Simulation summary

1. C₁₀H₆Cl₂N₂S₂ (No. 2), at 1 GPa: r²SCAN+D3(BJ) (remark: doubtful: two programs disagree under rVV10) dilatation ΔV/V -6.265 %
2. rhombohedral LaGaO₃, at 3 GPa: HSE06 dilatation ΔV/V -1.557 %
3. Pd₃InSn₂ (No. 187), at 1 GPa: r²SCAN dilatation ΔV/V -0.864 %
4. Lu₂IrCo (No. 123), at 5 GPa: r²SCAN dilatation ΔV/V -3.582 %
5. Pt₃AuSn₈ (No. 148), at 3 GPa: r²SCAN dilatation ΔV/V -2.978 %
6. TiC (No. 194), at 4 GPa: r²SCAN dilatation ΔV/V -1.614 %
7. K2MgCl2I2 (I4/mmm), at 0.5 GPa: HSE06 dilatation ΔV/V -2.698 %
8. PbHg₂Te₃ (No. 164), at 2 GPa: r²SCAN dilatation ΔV/V -3.703 %
9. kesterite Cu₂ZnGeTe₄, at 3 GPa: r²SCAN dilatation ΔV/V -4.819 %
10. S₂As₂O₉ (No. 14), at 1.5 GPa: r²SCAN+D3(BJ) (remark: doubtful: two programs disagree under rVV10) dilatation ΔV/V -6.218 %
11. Lu₈O₈H₇F (No. 160), at 5 GPa: HSE06 dilatation ΔV/V -3.602 %
12. TaW2S2Se4 (P3m1), at 2 GPa: r²SCAN+D3(BJ) dilatation ΔV/V -3.914 %
13. MoPt4Ni3 (I4/mmm), at 1.5 GPa: r²SCAN dilatation ΔV/V -0.572 %
14. HfZrTi₆Mn₄ (No. 139), at 5 GPa: r²SCAN dilatation ΔV/V -3.325 %
15. CCl₃F₃Si (No. 12), at 1.5 GPa: HSE06+D3 (remark: doubtful: two programs disagree under rVV10) dilatation ΔV/V -13.59 %
16. FeGaAl (No. 107), at 4 GPa: HSE06 dilatation ΔV/V -2.291 %
17. ordered Cd₀.₇₅Zn₀.₂₅S (No. 166), at 8 GPa: r²SCAN dilatation ΔV/V -7.474 %
18. ScCr4C4 (I4/m), at 4 GPa: r²SCAN dilatation ΔV/V -1.760 %
19. ordered Si₀.₂Ge₀.₈ (No. 166), at 4.5 GPa: HSE06 dilatation ΔV/V -5.062 %
20. CaPdCuGa2 (I-4m2), at 10 GPa: r²SCAN dilatation ΔV/V -10.36 %
21. C₃I₃N₃ (No. 167), at 3 GPa: HSE06+D3 dilatation ΔV/V -18.64 %
22. Ruddlesden–Popper Sr₄Ti₃O₁₀, at 6 GPa: r²SCAN dilatation ΔV/V -3.351 %
23. BaYPdNiO₅ (No. 99), at 2.5 GPa: r²SCAN dilatation ΔV/V -1.898 %
24. Pb₂Zn₂SeTe₃ (No. 115), at 3 GPa: r²SCAN dilatation ΔV/V -7.539 %